Computed values

Ba3AsOCl (P21/m) by r²SCAN+rVV10 => Ba–O nearest-neighbor distance 2.47 Å, Ba–As nearest-neighbor distance 3.18 Å, Ba–Cl nearest-neighbor distance 3.33 Å
GaCuBaP₂ (C2/m) by DFT (r2SCAN) => Cu–P nearest-neighbor distance 2.35 Å, Ga–P nearest-neighbor distance 2.38 Å, Ba–P nearest-neighbor distance 3.12 Å